formula & symmetry & system & method & remark & E$_{vac}$ − E$_{VBM}$ (HSE06) [eV] & depth of the HSE06 conduction band minimum below the vacuum level [eV] \\
\hline
silver metasilicate(011) surface & P2$_1$2$_1$2$_1$, no. 19 & against: water & HSE06, as a correction to r2SCAN+rVV10 & about 0.8 eV less on a face of like energy & 5.99 & 3.97 \\